amorphous In-Ga-Zn oxide (In:Ga:Zn = 2:1:2), O atom (neighbours Ga at 1.79 Å (which has 4 O), Ga at 1.88 Å (3 O), Zn at 2.03 Å (6 O); 2.68 Å from the defect) at an O vacancy (charge 0; the missing O was bonded to 1 In and 2 Ga; nearest metals Ga at 1.2 Å, In at 1.9 Å, Ga at 2.1 Å, Ga at 3.3 Å and Zn at 3.4 Å)
functional: r²SCAN with a full core hole
remark: such values missed their lab check; a learned potential made the glass; it may ionize in a larger cell
shift of the onset of the O K-edge absorption (relative to the same atom without the defect): -0.57 eV
shift of the centroid of the O K-edge absorption (relative to the same atom without the defect): 0.06 eV

zinc-blende GeSi (F$\bar{4}$3m), Pt substitutional on Ge, ordered host, 1×10²⁰ defects per cm³ in charge state 0
functional: r²SCAN + T-matrix and Boltzmann transport
remark: this method missed its lab check; rough, as its electronic state depends on the k-points; the real, disordered material conducts heat much less well; rough, as an atom is too loosely held to be harmonic
lattice thermal conductivity at 200 K: 20.0 W/(m K)
lattice thermal conductivity at 400 K: 17.2 W/(m K)
lattice thermal conductivity at 600 K: 14.9 W/(m K)

TiI4 adsorbed on the Si-terminated C54-TiSi2(111) surface precovered with 8.8 Si atoms/nm², 1.36 nm² cell
functional: optB88-vdW//rev-vdW-DF2
remark: the same calculation in rev-vdW-DF2 missed its lab check on clean surfaces
adsorption energy (negative if bound): -1.03 eV

hydroxylated monoclinic HfO2(-111), with 2.3 terminal OH and 2.3 bridging OH per nm², surface O atom (bonded to H and Hf, and to Hf of the adsorbate; donating an H bond to O; 0.3 Å above the adsorbate-free surface's top heavy atom) beside intact adsorbed Hf(OMe)4, coverage 0.76 per nm²
functional: PBEsol ΔSCF on r²SCAN+rVV10 geometries
remark: its lab check passed, but had no case like this; a bond of the surface opens
core-level O 1s binding energy (from the vacuum level of the adsorbate-free surface, calibrated to one measured line): 536.56 eV
core-level O 1s binding-energy shift (relative to the substrate's own line): 1.22 eV

gas-phase dissociative electron attachment e⁻ + TMCTS → C3H13O4Si4 (SMILES C[SiH]1O[SiH]O[SiH](C)O[SiH](C)O1) + CH3⁻, parent molecule: 2,4,6,8-tetramethylcyclotetrasiloxane
functional: r²SCAN-D4//ωB97X-D3(BJ)
remark: not checked against measurements
thermochemical threshold energy at 0 K: 3.87 eV

low-density a-InGaZnO$_{4}$ (ρ = 5.24 g/cm³), O atom (bonded to 2 In, 1 Ga and 1 Zn; 3.07 Å from the defect) at an O vacancy holding two H (charge +2; as one H on metal and a hydroxyl; the missing O was bonded to 2 In and 2 Zn; nearest metals In at 2.0 Å, In at 2.2 Å, Zn at 2.2 Å, Zn at 2.3 Å and Ga at 3.4 Å)
functional: LAK on r²SCAN geometries
remark: such values missed their lab check; a learned potential made the glass; the sign means little, as η is near 1
quadrupole coupling C_Q of ¹⁷O: -2.23 MHz

the gas-phase dissociation GeCl(NH2)2⁺ → Ge(NH2)2 + Cl⁺
functional: ωB97M-V//ωB97X-D3(BJ)
remark: not checked against measurements
dissociation energy at 0 K: 8.14 eV

alpha-Ti (P63/mmc), N migration by the interstitial mechanism, path: the lowest for long-range travel
functional: r2SCAN meta-GGA
remark: the same calculation in PBEsol missed its lab check
lowest principal value of the saddle's elastic dipole less the ground state's orientation average (positive if it expands the crystal): -4.7 eV
middle principal value of the saddle's elastic dipole less the ground state's orientation average (positive if it expands the crystal): -1.0 eV
highest principal value of the saddle's elastic dipole less the ground state's orientation average (positive if it expands the crystal): 8.6 eV

SiH$_{2}$Cl$_{2}$ on the rutile SnO$_{2}$(110) facet, hydroxylated with 4.7 terminal and 4.7 bridging OH per nm², 0.78 intact molecules per nm²
functional: r²SCAN+rVV10
shortest nonbonded distance from adsorbate Cl to surface H: 2.75 Å
largest change in Si-Cl bond length on adsorption: 0.006 Å
largest change in Si-H bond length on adsorption: -0.005 Å

the aqueous conversion of [RuO2F(OH)(H2O)] (trigonal bipyramidal, triplet) to [RuOF(OH)3] (trigonal bipyramidal, singlet), balanced by liquid water
functional: r²SCAN-D4/SMD//B3LYP-D4 with no outer waters
remark: not checked against measurements
standard Gibbs energy change at 25 °C: -6.7 kJ/mol

wurtzite-structure GaN with 12.5% cation-site occupancy by hafnium and 4.17% charge-compensating metal-site vacancies, fully relaxed, single Ga$_{40}$Hf$_{6}$N$_{48}$ SQS
functional: r²SCAN+rVV10
remark: this method missed its lab check
optical permittivity perpendicular to c: 5.59
optical permittivity along c: 5.75

ZB GaAs, B substitutional on As, charge -2, atom: Ga with 1 B at 2.08 Å and 3 As at 2.53 Å, 2.1 Å from the defect
functional: r²SCAN ΔSCF
remark: such values missed their lab check, which had only other elements; one k-point can split like atoms by about 0.3 eV
core-level Ga 2p binding-energy shift (relative to the perfect crystal): -0.98 eV
initial-state part of the Ga 2p shift (relative to the perfect crystal): -0.99 eV
final-state (screening) part of the Ga 2p shift (relative to the perfect crystal): 0.01 eV

aqueous cleavage of the Si-N bond of Si(NH2)2(OH)-NHSiH3 (a cluster model of silicon nitride) by water (helped by acetic acid), extra explicit waters: 3, etchant: 1 M, mechanism: associative
functional: LC-ωPBE-D3(BJ)/SMD//B3LYP-D4
remark: this method missed its lab check
Gibbs energy of the fourth transition state relative to the separated reactants (Si-O forms, 25 °C): -9.4 kJ/mol
Gibbs energy of the fourth intermediate relative to the separated reactants (adduct, 25 °C): -16.7 kJ/mol
Gibbs energy of the fifth intermediate relative to the separated reactants (adduct, 25 °C): -20.9 kJ/mol
Gibbs energy of the sixth transition state relative to the separated reactants (2 H transfers, 25 °C): -6.6 kJ/mol
Gibbs energy of the sixth intermediate relative to the separated reactants (adduct, 25 °C): -52.4 kJ/mol
Gibbs energy of the seventh transition state relative to the separated reactants (Si-N breaks, 25 °C): -29.2 kJ/mol

gas-phase dissociation Se(vinyl) → Se + C2H3
functional: CCSD(T)//ωB97X-D3(BJ)
remark: not checked against measurements
bond dissociation energy at 0 K: 3.12 eV

originally adsorbate-free Ge(100) with buckled dimer rows in p(2×2) order, with 12.5 O nm⁻² added by adsorption, removal of one surface atom as Ge(g), cell area 1.28 nm²
functional: rev-vdW-DF2//r²SCAN+rVV10
remark: not checked against measurements; a rebuilt layer, which a real surface needn't reach; an upper bound
removal energy (at the easiest site found, with any ligands taken from the surface): 5.35 eV

atomic carbon adsorbed as a layer on N/Ti-terminated TiN(100), A = 1.07 nm²
functional: rev-vdW-DF2
remark: not checked against measurements; the surface itself rearranges
mean formation energy per adsorbate (5.6 per nm², against CH4(g) and H2(g)): 3.34 eV
mean formation energy per adsorbate (9.3 per nm², against CH4(g) and H2(g)): 3.48 eV
mean formation energy per adsorbate (11.2 per nm², against CH4(g) and H2(g)): 3.59 eV

a Si dangling bond (backed by one Ge, one O and one Si) near the interface of HfO2/SiO2 on Si0.75Ge0.25(001) strained to Si, 0.6 Å into the Si0.75Ge0.25 from interface 1, the upper (001) face of Si0.75Ge0.25 against SiO2
functional: HSE06 hybrid DFT
remark: one site in one model
net spin moment (charge state 0): 1 μB
length of the Si atom's shortest bond, to O (charge state 0): 1.659 Å
intrinsic atomic orbital (IAO) charge of the Si atom (charge state 0): 0.54 e
largest Hirshfeld spin of one atom, on Si (charge state 0): 0.55 μB

beta-Si3N4 (P63/m), Ge on N's site, on the N site with 3 Si neighbours at a mean 1.73 Å, net spin 1 μB at charge 0 and 0 μB at charge -1, in a metastable form at charge -1
functional: HISS
remark: one charge is never the lowest (negative U); such values missed their lab check
relaxation energy (charge 0, from the geometry of charge -1): 0.75 eV
Huang Rhys factor (charge 0, from the geometry of charge -1): 9.0
effective phonon energy (charge 0, along the 0/-1 configuration coordinate): 74 meV
relaxation energy (charge -1, from the geometry of charge 0): 0.76 eV
Huang Rhys factor (charge -1, from the geometry of charge 0): 9.0
effective phonon energy (charge -1, along the 0/-1 configuration coordinate): 75 meV

amorphous SiO$_{2}$ with 4.1×10¹⁴ OH/cm², reaction O-H* + Hf(NMe2)4 → O-Hf(NMe2)3* + HNMe2 (Hf(NMe2)4 = tetrakis(dimethylamido)hafnium) at a full inhibitor layer of butyl(dimethylamino)dimethylsilane (bound by SiMe2(nBu)(NMe2) + H* → SiC6H15* + C2H7N; 2.1 per nm²), less one molecule per cell,, supercell area of 1.45 nm²
functional: ωB97M-V//r²SCAN+rVV10
remark: not checked against measurements; one patch of a glass that a learned potential made; the slab has a lower form
reaction energy (from the separated reactants to the adsorbed products): -2.30 eV
reaction energy (from the separated reactants to the separated products): -1.72 eV

isolated neutral Ba–Pt atom pair, lowest electronic state found, relative to the separated-atom limit
functional: scalar-relativistic PBE0
remark: not checked against measurements; lacks spin-orbit coupling, which matters here
interaction energy (2 Å apart): -1.925 eV
interaction energy (2.2 Å apart): -3.945 eV

bond scission of adsorbed SiHN(CH$_{3}$)$_{2}$ that gives N(CH$_{3}$)$_{2}$* and SiH* on the Si-terminated (10$\bar{1}$2) surface of TaSi$_{2}$
functional: harmonic transition-state theory on rev-vdW-DF2
remark: this method missed its lab check on barriers
log10 of the forward rate constant in s⁻¹ (200 °C): 10.0
log10 of the forward rate constant in s⁻¹ (300 °C): 10.6
log10 of the forward rate constant in s⁻¹ (400 °C): 11.0
log10 of the backward rate constant in s⁻¹ (300 °C, per site at unit coverages): 7.9

amorphous In-Ga-Zn oxide (In:Ga:Zn = 3:1:1), Ga atom (bonded to 4 O; to 5 O without the defect; 3.86 Å from the defect) at interstitial H (charge +1; as a hydroxyl; nearest metals Ga at 2.6 Å, In at 2.6 Å, In at 2.6 Å, In at 3.0 Å and Zn at 3.2 Å)
functional: HSE06 on r²SCAN geometries
remark: such values missed their lab check; a learned potential made the glass
quadrupole coupling C_Q of ⁷¹Ga: 8.5 MHz

the gas-phase dissociative electron attachment e⁻ + RuF → Ru⁻ + F
functional: PBE0-D3(BJ)//ωB97X-D3(BJ)
remark: not checked against measurements; includes a large, rough spin-orbit shift; an atom's spin-orbit lowering may be too small
thermochemical threshold energy at 0 K: 3.42 eV

quartz-type GeO$_{2}$, vacancy-assisted diffusion of substitutional F on O sites, path: the lowest for long-range travel, charge +1
functional: DFT (PBEsol)
remark: a rival form or path lies close; not checked against measurements
migration volume (positive if pressure raises the barrier): -7.5 Å³
slope of the migration barrier with tensile biaxial strain in the (001) plane: 12 meV/%
slope of the migration barrier with tensile strain under uniaxial stress along [100] (minimum over orientations): -15 meV/%
slope of the migration barrier with tensile strain under uniaxial stress along [100] (maximum over orientations): 27 meV/%